Simulation summary

gas-phase abstraction Cu(iPr-amd) + CH3 → Cu(CH3CH(CH3)NC(CH3)NC(CH3)CH3) + CH4, iPr-amd: N,N'-diisopropylacetamidinate; ωB97M-V//ωB97X-D3(BJ) (remark: this method missed its lab check on activation energies); Δ‡H at 298 K (doublet PES, referenced to separated reactants) -29.7 kJ mol⁻¹
gaseous ZnMe(NC4H8), name: methyl(pyrrolidino)zinc; ωB97X-D3(BJ); Zn–C distance (center to ligand) 1.931 Å; d(Zn–N) 1.812 Å; C-Zn-N bond angle 179 deg
monoclinic (P21/c) ZrO2 with Y on 3.12% of the cation sites, Sc on 3.12% of the cation sites and compensating vacancies on 1.56% of the O sites, stress-free, one quasi-random Zr30YScO63 cell; r²SCAN+rVV10; density (ρ) 5.720 g cm⁻³; effective frequency of the polar lattice vibrations 347 1/cm
monoclinic HfO₂ (1̄11) surface after fluorination (18.3 × 10¹⁴ F atoms/cm²), C atom (in C2H6In; bonded to 3 H and In; one of 2 alike) of reacted InMe3 (split into C2H6In (on F) and CH3 (on Hf)), adsorption density 0.76 nm⁻²; HSE06 ΔSCF on r²SCAN+rVV10 geometries (remark: its lab check passed, but had no case like this; the surface is metastable, as it has a lower form; other products may be lower); C 1s binding energy (referenced to the vacuum level of the adsorbate-free surface, calibrated to one measured line) 290.54 eV